First-principles data

crystal & case & theory & remark & electron barrier (interface that the polarization points away from) [eV] & electron barrier (interface that the polarization points toward) [eV] & hole barrier (interface that the polarization points away from) [eV] & hole barrier (interface that the polarization points toward) [eV] \\
\hline
(001)-oriented polar orthorhombic ZrO2 (space group Pca2_1) between short-circuited titanium-terminated TiN(111) electrodes & 8 cation planes thick, rock-salt TiN strained to fit the film, abrupt single-domain model, polarization counted from cubic fluorite, with 1/2 O removed and 1/2 N added for each outermost cation at its top interface, polarized toward the top interface & r²SCAN+rVV10 & the same calculation in HSE06 missed its lab check; a band edge is near the Fermi level in r2SCAN+rVV10, so carriers may spill into the film; electrons in the film probably pin an interface's barrier & 0.85 & 0.19 & 3.58 & 4.24 \\
wurtzite Al0.86Sc0.14N(0001) capacitor with Co(0001) electrodes under short-circuit boundary conditions & 8 cation layers thick, ordered alloy with zigzag minority-cation chains, hcp Co strained to match the film, single domain, abrupt interfaces & PBEsol on r²SCAN+rVV10 geometries & the same calculation in HSE06 missed its lab check; an electrode reconstructed & 1.58 & 1.79 & 1.81 & 1.60 \\